Task: estimate the BEEF-vdW on rev-vdW-DF2 geometries result for an ordered monolayer of the thiol C6H6S (R-SH → RS* + ½ H2, R = phenyl) on bare Cu(111) (4.55 molecules per nm², 2 per cell) (remark: not checked against measurements).
Answer: bare-surface work function Φ0 4.99 eV

Task: estimate the r2SCAN+rVV10 on rev-vdW-DF2 geometries result for an ordered monolayer of the carboxylic acid C11H5F17O2 (R-COOH → RCOO* + ½ H2, R = 1H,1H,2H,2H-perfluorodecyl) on pristine (110) facet of Mo (1-molecule cell, 2.86 molecules/nm²) (remark: not checked against measurements).
Answer: bare-surface work function Φ0 4.76 eV

Q: What does BEEF-vdW on rev-vdW-DF2 geometries give for an ordered monolayer of the thiol C8H18S (R-SH → RS* + ½ H2, R = octyl) on pristine (111) facet of Ir (2-molecule cell, 4.49 molecules/nm²) (remark: not checked against measurements)?
A: The bare-surface work function Φ0 is 5.72 eV.

Task: estimate the optB88-vdW on rev-vdW-DF2 geometries result for an ordered monolayer of the alkyne C8H6 (R-C≡CH → RCC* + ½ H2, R = phenyl) on pristine (0001) facet of Ru (2-molecule cell, 4.54 molecules/nm²) (remark: not checked against measurements; noisy by about 0.05 eV).
Answer: bare-surface work function Φ0 5.32 eV

Task: estimate the optB88-vdW on rev-vdW-DF2 geometries result for an ordered monolayer of the carboxylic acid C5H10O2 (R-COOH → RCOO* + ½ H2, R = butyl) on pristine (111) facet of Au (2-molecule cell, 5.49 molecules/nm²) (remark: not checked against measurements; noisy by about 0.05 eV; without the herringbone reconstruction).
Answer: bare-surface work function Φ0 5.49 eV

Q: What does rev-vdW-DF2 give for an ordered monolayer of the thiol C11H24S (R-SH → RS* + ½ H2, R = undecyl) on pristine (111) facet of Ag (1-molecule cell, 4.63 molecules/nm²) (remark: not checked against measurements)?
A: The bare-surface work function Φ0 is 4.77 eV.

Task: estimate the optB88-vdW on rev-vdW-DF2 geometries result for an ordered monolayer of the thiol C4H10S (R-SH → RS* + ½ H2, R = butyl) on pristine (110) facet of W (1-molecule cell, 4.72 molecules/nm²) (remark: not checked against measurements; noisy by about 0.05 eV).
Answer: bare-surface work function Φ0 5.07 eV

Task: estimate the optB88-vdW on rev-vdW-DF2 geometries result for an ordered monolayer of the thiol C18H38S (R-SH → RS* + ½ H2, R = octadecyl) on adsorbate-free TiN(100) (1-molecule cell, 3.74 molecules/nm²) (remark: not checked against measurements; noisy by about 0.05 eV).
Answer: bare-surface work function Φ0 3.21 eV

Q: What does optB88-vdW on rev-vdW-DF2 geometries give for an ordered monolayer of the thiol C6H6S (R-SH → RS* + ½ H2, R = phenyl) on pristine (111) facet of Pt (2-molecule cell, 4.28 molecules/nm²) (remark: not checked against measurements; noisy by about 0.05 eV)?
A: The bare-surface work function Φ0 is 5.99 eV.

Task: estimate the optB88-vdW on rev-vdW-DF2 geometries result for an ordered monolayer of the carboxylic acid C7H6O2 (R-COOH → RCOO* + ½ H2, R = phenyl) on pristine (0001) facet of Co (2-molecule cell, 4.76 molecules/nm²) (remark: not checked against measurements; noisy by about 0.05 eV).
Answer: bare-surface work function Φ0 5.23 eV